DFT results

threefold-coordinated Si atom bonded to two Si and one O, close to the SiO$_{2}$/Si(001) interface, 1.2 Å into the Si from interface 1, total charge 0, reaction: Si• + H2O → Si-OH + H
functional: HISS + transition-state theory with a kT/h prefactor
remark: one path at one site in one model; the released atom ends up bonded, not free; an end point may not be fully relaxed; more than one step, with one saddle converged; not checked against measurements
zero-point-corrected log10 of the reverse reaction rate in s⁻¹ at 125 °C: -3.3
zero-point-corrected log10 of the reverse reaction rate in s⁻¹ at 400 °C: 3.6

three-coordinated Si bonded to one Ge, one O and one Si near the interface of HfO$_{2}$/SiO$_{2}$ on Si$_{0.75}$Ge$_{0.25}$(001) biaxially strained to Si, 0.6 Å into the Si0.75Ge0.25 from interface 1, the upper (001) face of Si0.75Ge0.25 against SiO2, total charge 0, reaction: Si-H + NH3 → Si-NH2 + H2
functional: RPBE + transition-state theory with a kT/h prefactor
remark: one path at one site in one model; an end point may not be fully relaxed; the products have a lower arrangement; not checked against measurements
zero-point-corrected log10 of the reverse reaction rate in s⁻¹ at 125 °C: 0.7
zero-point-corrected log10 of the reverse reaction rate in s⁻¹ at 400 °C: 5.9

Si dangling bond bonded to two C atoms and one N atom near the interface between nitrided SiO$_{2}$ and 4H-SiC(11$\bar{2}$0), 0.6 Å into the 4H-SiC from interface 1, total charge 0, reaction: Si• + HF → Si-F + H
functional: RPBE + transition-state theory with a kT/h prefactor
remark: one path at one site in one model; the products have a lower arrangement; not checked against measurements
zero-point-corrected log10 of the reverse reaction rate in s⁻¹ at 125 °C: 1.2
zero-point-corrected log10 of the reverse reaction rate in s⁻¹ at 400 °C: 6.2

an O vacancy near the interface of amorphous HfO2 on amorphous In2O3, 2.0 Å into the amorphous HfO2 from interface 1, total charge +1, reaction: H in the O vacancy → the vacancy + H on a nearby anion
functional: HSE06 + transition-state theory with a kT/h prefactor
remark: one path at one site in one model; the products have a lower arrangement; not checked against measurements
zero-point-corrected log10 of the reverse reaction rate in s⁻¹ at 125 °C: 2.5
zero-point-corrected log10 of the reverse reaction rate in s⁻¹ at 400 °C: 7.0

near-interface oxygen vacancy in a-SiO$_{2}$/a-InGaZnO$_{4}$, structural model 2, 1.3 Å into the amorphous InGaZnO4 from interface 2, total charge 0, reaction: the O vacancy + H2 → 2 H on its cations
functional: HISS + transition-state theory with a kT/h prefactor
remark: one path at one site in one model; an end point may not be fully relaxed; more than one step, with one saddle converged; not checked against measurements
zero-point-corrected log10 of the reverse reaction rate in s⁻¹ at 125 °C: -6.1
zero-point-corrected log10 of the reverse reaction rate in s⁻¹ at 400 °C: 1.9

O vacancy in the near-interface region of SiO$_{2}$ on strained Si$_{0.75}$Ge$_{0.25}$(001) (matched to Si), 0.9 Å into the Si0.75Ge0.25 from interface 1, total charge 0, reaction: Si-Si + HF → Si-F + H-Si
functional: RPBE + transition-state theory with a kT/h prefactor
remark: one path at one site in one model; not checked against measurements
zero-point-corrected log10 of the reverse reaction rate in s⁻¹ at 125 °C: -12.6
zero-point-corrected log10 of the reverse reaction rate in s⁻¹ at 400 °C: -1.9